First-principles data

We ran DFT (PBEsol) on AgGaS₂ (silver thiogallate) in #122 (in the AgInS₂ lattice) and found that its average nearest-neighbour interatomic distance is 2.437 Å and its ⟨d⟩ from the Ga site to its 4 NNs is 2.376 Å.